Computed values

1. AgZn3F8 in Cm: DFT (r2SCAN) stiffness matrix element C44 8.1 GPa, stiffness matrix element C55 20.8 GPa, stiffness matrix element C66 14.1 GPa, stiffness matrix element C15 17.2 GPa, stiffness matrix element C25 6.5 GPa, stiffness matrix element C35 -0.9 GPa
2. PuBi2Li3S6 in C2/m, no. 12: r2SCAN shifted to the HSE06 gap refractive index along c* at a wavelength of 589 nm 2.63, real part of the refractive index at 589 nm with the electric field 12° off the a axis 2.76, refractive index at 589 nm for light polarized at 12° to b 2.76
3. C15H13MnNO5 in P-1, no. 2: r2SCAN+rVV10 computed V(∂E_g^dir/∂V) 2.08 eV, d(log moment)/d(log volume) 0.06, modulus of hydrostatic compression 19.6 GPa
4. PdNi3TiHf2As4 in Pm, no. 6: DFT (r2SCAN) 4d orbital population per Pd atom (occupied states) 9.1, normalized first moment of the occupied Pd 4d projected density of states about E_F -4.27 eV, 4s orbital population per As atom (occupied states) 1.6, normalized first moment of the occupied As 4s projected density of states about E_F -12.25 eV, 4p orbital population per As atom (occupied states) 3.8, normalized first moment of the occupied As 4p projected density of states about E_F -4.46 eV